{"compound": "otherwise H-terminated Si(001)-(2×1) with nonrebonded SB steps", "system": "reaction Ga(CH3)3(g) → Ga(CH3)2* + CH3* (dissociative adsorption) at two neighbouring atoms of a step's edge (bare Si and bare Si), A = 4.73 nm² per surface cell", "method": "r2SCAN+rVV10", "zero-point energy correction to the reaction energy from the separated reactants to the product [eV]": 0.06}
{"compound": "Zn2SiO4 with an amorphous structure", "system": "reaction Zn-O + HCl → Zn-Cl + H-O of one molecule with one Zn-O bond, one typical site: 1.95 Å bond, attacked Zn with 4 O neighbors, leaving O with 1 Si and 2 Zn neighbors, angles to the bond 109° and 135°", "method": "r2SCAN+rVV10", "remark": "a learned potential made the glass; other bonds change too; the molecule falls apart with no barrier", "ZPE correction to ΔE_rxn (relative to the separated gas molecule and glass) [eV]": 0.16}
{"compound": "Ge(111) capped by a monolayer of F, one on each topmost Ge", "system": "etch step (*Ge)GeF3 + F(g) → *Ge• + GeF4(g) (F• breaking the last Ge-Ge back bond; once the site has reacted with 2 F2), surface area of 1.25 nm² per cell", "method": "r2SCAN+rVV10", "remark": "an adsorbed atom starts beneath the surface", "zero-point energy correction to the reaction energy, from separated reactants to separated products [eV]": 0.04}
{"compound": "α-cristobalite SiO2(101) with 4.9 single silanols per nm²", "system": "reaction O-Sb(OEt)2* + O → O-Sb(OEt)(OCHMe)* + OH (hydrogen abstraction by a radical; following O-H* + Sb(OEt)3 → O-Sb(OEt)2* + EtOH; the grafted Sb is bonded to one O of the surface), 1.63 nm² cell", "method": "r2SCAN+rVV10", "zero-point energy correction to the reaction energy from the separated reactants to the separated products [eV]": -0.16}